Simulation summary

Within r2SCAN, CaSO3 in Ama2 is found to have an electron effective mass along c of 1.5 m₀, an electron m* (∥ a) of 2.6 m₀ and an electron mass parallel to the b-axis of 4.2 m₀.
Within r2SCAN, Sc2TlCsS4 in P-6m2, no. 187 is found to have an electron mass m* in the basal (ab) plane of 0.61 m₀ and an electron effective mass along c of 15 m₀.
Ti2CrF9 in C2, no. 5 was studied in r2SCAN+U, where its electron mass parallel to the b-axis equals 1.4 m₀ and its effective mass of electrons at an angle of 35° to the normal of the ab plane equals 1.5 m₀.
CdFr4As2 in R-3m, no. 166 was studied in r2SCAN+rVV10, where its electron mass m* in the basal (ab) plane equals 0.22 m₀ and its electron effective mass along c equals 0.24 m₀.
Sc2ErTl3Te6 in C2/m, no. 12 was studied in r2SCAN+rVV10, where its electron m* (∥ a) equals 0.53 m₀, its electron mass parallel to the b-axis equals 0.59 m₀ and its electron effective mass perpendicular to the ab plane equals 21 m₀.
Within r2SCAN+rVV10, C10H16O10Zn in P-1 is found to have an electron mass parallel to the b-axis of 1.0 m₀ and an effective electron mass at 4° to the a direction of 3.6 m₀.
LuFrF4 in C2/c, no. 15 was studied in r2SCAN, where its electron effective mass m_e* at 3° from c equals 0.46 m₀, its electron mass parallel to the b-axis equals 0.49 m₀ and its m_e* (3° from a*) equals 0.57 m₀.
Within r2SCAN, SnPdAg2F8 in P-1, no. 2 is found to have an effective mass of electrons at an angle of 3° to [1−10] of 1.6 m₀ and an effective mass of electrons at an angle of 2° to [110] of 12 m₀.
KZnSb in P-6m2 was studied in r2SCAN+rVV10, where its electron mass m* in the basal (ab) plane equals 0.45 m₀ and its electron effective mass along c equals 0.53 m₀.
PaKOS2 in P4/mmm, no. 123 was studied in r2SCAN, where its electron mass m* in the basal (ab) plane equals 3.1 m₀ and its electron effective mass along c equals 24 m₀.
Within r2SCAN+rVV10, Sb2Se3 (antimony triselenide) in P21/m, no. 11 is found to have an electron mass parallel to the b-axis of 0.14 m₀, an effective mass of electrons at an angle of 31° to the normal of the ab plane of 0.21 m₀ and an effective electron mass at 31° to the a direction of 0.39 m₀. In the lab, Sb2Se3 (Pnma) shows an electron mass of 2.2 m_e.
Bi5Ba5O13 in C2, no. 5 was studied in r2SCAN, where its effective mass of electrons at an angle of 8° to [101] equals 0.43 m₀, its electron mass parallel to the b-axis equals 1.1 m₀ and its effective electron mass at 22° to the a direction equals 4.2 m₀.